First-principles data

| Crystal | Symmetry | System | lab value | Functional | Calculated LDA band gap [eV] |
|---|---|---|---|---|---|
| lithium antimonide | #225 | compare: structure | band gap = 1.25 eV (β) | DFT (LDA) | 0.77 |
| rock-salt niobium carbide | #225 | compare: mixture | band gap = 0 eV (NaCl type, a metal, no gap) | DFT (LDA) | 0.00 |
| Zr₄IrSi₄ | #12 | compare: mixture | - | DFT (LDA) | 0.00 |
| BaRh2Si2 | I4/mmm | compare: structure | - | DFT (LDA) | 0.00 |